At the HSE06 ΔSCF on r²SCAN geometries level, interstitial O in cubic Y2O3 in Ia-3 (charge 0, atom: Y with 7 O at 2.25 to 2.43 Å, 2.4 Å from the defect) (remark: such values missed their lab check, which had only other elements) shows an Y 3d binding energy shift with respect to the corresponding site in the pristine bulk of 0.21 eV and an Y 3d core-level binding energy shift relative to the average over Y sites in the perfect crystal of 0.18 eV.